* a free-standing (10-10) film of 3 cation layers cut from α (corundum, R-3c) Ga2O3, indexed on a 5.0 × 5.0 × 13.4 Å cell, bare: LDA on r2SCAN+rVV10 geometries (remark: not checked against measurements) energy of the crystal that it was cut from relative to the bulk β (C2/m) phase -6.1 meV per cation